Calculated properties

MnNi₃Te₂Se₂ [#35]
functional: PBEsol
heat of formation: -0.26 eV atom⁻¹

CaLa₅S₈ [#82]
functional: PBEsol
elastic tensor component C33: 138.9 GPa
elastic tensor component C44: 35.35 GPa
VRH Poisson's ratio: 0.283
longitudinal sound velocity vl (polycrystalline): 5.052 km/s
vt (polycrystal): 2.779 km/s
Debye temperature (elastic): 326.0 K

La₅Ag₄Al [#123]
functional: PET-OMAD-S (machine-learned potential)
Voigt–Reuss–Hill shear modulus: 8.75 GPa
VRH-averaged elastic modulus E: 24.87 GPa
elastic tensor component C11: 52.52 GPa
elastic tensor component C12: 50.20 GPa
elastic tensor component C13: 54.58 GPa
elastic tensor component C33: 64.41 GPa

HfZrCuAgSn₄ [#25]
functional: r2SCAN
a: 4.153 Å
b: 4.162 Å
c: 9.572 Å
crystal density: 9.193 g cm⁻³
mean nearest-neighbour distance: 2.859 Å

RuCu₃Al₄ [#65]
functional: vdW-DF2
calculated energy band gap: 0.00 eV

Ta₂NiMo₆ [#12]
functional: HSE06
calculated energy band gap: 0.00 eV

GaBr₂I [#12]
functional: LDA
remark: doubtful
hole effective mass mh* harmonically averaged over directions: 1.449 mₑ

FePt₂Ni [#123], (001) plane strained biaxially by +0.75%
functional: EAM (force field)
strain energy per atom: 0.492 meV atom⁻¹
average of the two in-plane principal stresses (tension taken as positive): 0.798 GPa